{"formula": "In₂Sn₅ intermetallic", "sg": "Immm", "xc": "DFT (PBEsol)", "density of states within about 0.2 eV of the Fermi level [states/eV per atom]": 0.485}